LiSb<sub>2</sub>NbO<sub>6</sub> (space group No. 99); PBE+D3(BJ); E<sub>f</sub> -1.74 eV/atom
strontium niobium titanium oxide (Sr<sub>3</sub>NbTi<sub>2</sub>O<sub>9</sub>) (space group No. 123); LAK (remark: doubtful); D(E) averaged from about 0.4 eV below to about 0.4 eV above E<sub>F</sub> 0.187 states/eV per atom
indium gallium aluminum oxide (In<sub>2</sub>GaAlO<sub>4</sub>) (space group No. 162), (0001)-plane biaxial strain: -1.5%, cell clamped out of plane; PBE; strain-induced change in total energy 6.788 meV per atom; mean in-plane stress (negative in compression) -5.582 GPa
Cu2InAlSe4 (space group I-4), +1.5% uniaxial strain along [100]; PBEsol; volume per atom 22.8 A^3/atom